Calculated properties

compound, system, theory, nearest Cu neighbour distance from the B solute [Å], Bader charge of solute B [e], Voronoi atomic volume of segregated B [Å³]
B-doped Cu Σ5 (210)[001] symmetric tilt grain boundary (fcc), "lowest-energy site, one solute atom per 0.86 nm²", r2SCAN meta-GGA, 2.09, -0.34, 8.6